DFT results

- Mn(SO$_{4}$)(OH) (space group C2/c): r²SCAN+U spin polarisation of a current along its best direction 0.00 %, largest altermagnetic splitting 0.00 eV, mean altermagnetic splitting 0.000 eV, lead of the best altermagnetic order over the best other -3.2 meV per magnetic atom
- Cu$_{3}$InO$_{6}$ (space group Cmmm): r²SCAN+U (remark: not an altermagnet, but too close in energy to one to be ranked) spin polarisation of a current along its best direction 0.00 %, largest altermagnetic splitting 0.00 eV, mean altermagnetic splitting 0.000 eV